compound & symmetry & system & theory & remark & result \\
\hline
NiTi$_2$As & #11 & - & PBEsol & - & calculated band gap 0.0 eV \\
Mg2AlSi2 & Immm & -1.6% uniaxial strain along [010] & r2SCAN+D3(BJ) & - & volume 17 Å³ per atom \\
HgPbSe$_2$ & #122 & - & LDA & - & energy of formation -0.2 eV per atom \\
Ta$_2$Se & #12 & - & r2SCAN & doubtful: it includes the strain energy of another functional's geometry & energy of formation -0.5 eV per atom \\
Li2GeSe3 & Cm & - & PBEsol+D3(BJ) & doubtful: the gap is so narrow that the bands may be crossed or inverted & calculated smallest direct gap 0.033 eV \\
Al$_4$AgCoRu$_3$ & #42 & +3.6% biaxial strain in the (001) plane & r2SCAN & - & lattice constant a 4.563 Å; lattice constant b 13.57 Å; lattice constant c 8.301 Å; density 7.469 g/cm³; mean distance to the nearest neighbour 2.578 Å; shortest distance from Co to its first shell of neighbours 2.612 Å \\
C7H7NO3S & P-1 & at 6 GPa & PET-MAD-S 1.6+D3(BJ) (machine-learned potential) & without LO-TO splitting & top optical phonon 3276 cm⁻¹ \\
NiFe$_3$Si$_4$ & #146 & at 2.5 GPa & PBEsol & - & change in volume -1.055 % \\